DFT results

| crystal | space group | case | functional | remark | result |
|---|---|---|---|---|---|
| In2Bi2Sb2Te9 | Cm | nanosheet, 1L | HSE06+D3(BJ) | doubtful | E_vac − E_VBM 5.35 eV |
| Ga3PdSc4 | Pmm2 | Nb on the Sc site (Nb_Sc) (next to 7 Ga), substitution level 1/16 | DFT-PBEsol | - | average DOS within approximately ±0.4 eV of the Fermi level 0.785 states/eV per atom |
| Fe7Co | Fmmm | (110) surface, 5.9 Å film | DFT (r2SCAN) | - | average DOS within approximately ±0.2 eV of the Fermi level 0.883 states/eV per atom; spin polarization near the Fermi level -65.15 %; highest spin moment of any atom 3.065 Bohr magnetons |
| AlAuS2 | P2/c | (010) slab, t_film = 10.6 Å | DFT (r2SCAN) | - | surface energy γ 0.24 J/m^2 |